[r²SCAN] Tl2RuW3O12 (C2/m): magnetization M = 0.00 μB per atom
[r²SCAN] Co2Ba2Ge2C (P-1): atomic volume = 21.7 Å³ per atom
[r²SCAN] WEuRa2O6 (Fm-3m): atomic volume = 16.1 Å³ per atom
[r2SCAN+rVV10] LuKCs2As2 (Ibam): As-site V_zz = 4.84 ×10²¹ V/m², EFG asymmetry (As) = 0.13, As NQCC (absolute value) = 36.4 MHz, highest As NQR frequency = 18.3 MHz
[r2SCAN+rVV10] ReAgKCl6 (P-31c): atomic volume = 27.5 Å³ per atom
[r²SCAN] InPd2Sr (R-3m): Pd 4d orbital occupancy per atom = 9.5, normalized first moment of the occupied Pd 4d projected density of states about E_F = -2.85 eV, In 5s orbital occupancy per atom = 1.3, normalized first moment of the occupied In 5s projected density of states about E_F = -5.89 eV, In 5p orbital occupancy per atom = 2.3, normalized first moment of the occupied In 5p projected density of states about E_F = -2.55 eV
[r²SCAN] RhRuLaSi2 (I-4m2): La-site V_zz = -11.8 ×10²¹ V/m², EFG asymmetry (La) = 0.00, La NQCC (absolute value) = 58.8 MHz, highest La NQR frequency = 12.6 MHz, Rh-site V_zz = 1.69 ×10²¹ V/m², EFG asymmetry (Rh) = 0.00
[r2SCAN+rVV10] Cd2(C4O4)(OH)2 (Pbca): ratio of bulk modulus to shear modulus = 2.68, longitudinal speed of sound = 4.69 km s⁻¹, shear-wave speed c_s = 2.34 km s⁻¹, average sound speed v_avg = 2.63 km s⁻¹, T_D = 349 K, minimum lattice thermal conductivity κ_min = 1.0 W m⁻¹ K⁻¹
[r2SCAN+U] CoLiK2F6 (Immm): average spin moment m_s per Co site including the moments it induces = 4 μB
[r²SCAN] Mn2CaC2 (Fddd): stiffness matrix element C44 = 50.5 GPa, stiffness matrix element C55 = 80.2 GPa, stiffness matrix element C66 = 67.6 GPa
[r²SCAN] SnRh3Sr2 (R-3m): imaginary part of the interband dielectric function at 0.5 eV = 52, imaginary part of the interband dielectric function at 0.75 eV = 43, imaginary part of the interband dielectric function at 1 eV = 28, imaginary part of the interband dielectric function at 1.25 eV = 29, imaginary part of the interband dielectric function at 1.5 eV = 28, imaginary part of the interband dielectric function at 2 eV = 19
[HSE] BaSr2SnCl8 (Pmmm): theoretical E_g = 4.65 eV